Task: estimate the r²SCAN result for Ca4Mg3Al in P4/mmm.
Answer: average QTAIM atomic volume of Ca 17.5 Å³, average QTAIM atomic volume of Mg 41.6 Å³ and average QTAIM atomic volume of Al 43.2 Å³

Q: What does r²SCAN give for Sr2RhPd3Sn4 in P-4m2?
A: The Fermi-level DOS projected onto Sr 4d orbitals (per eV per Sr atom) is 0.45, the Fermi-level DOS projected onto Rh 4d orbitals (per eV per Rh atom) is 1.00, the Fermi-level DOS projected onto Pd 4d orbitals (per eV per Pd atom) is 0.29, the Fermi-level DOS projected onto Sn 5s orbitals (per eV per Sn atom) is 0.052 and the Fermi-level DOS projected onto Sn 5p orbitals (per eV per Sn atom) is 0.54.